First-principles data

formula, space group, system, method, result
Y2WO6, P2_12_12_1, at 600 K, DFT-r2SCAN, intragranular κ_lat along the a axis (grain size 100 nm) 1.8 W/m·K; lattice thermal conductivity along the b axis within a single 100 nm grain 1.6 W/m·K; intragrain lattice thermal conductivity along c for a grain size of 100 nm 1.6 W/m·K
Ca3Sn2O7, Cmcm, -, DFT-r2SCAN, convex hull distance ΔE_hull 58 meV atom⁻¹; cohesive energy 5.30 eV/atom; density ρ 4.95 g/cm³; ΔE_f with SOC -2.573 eV/atom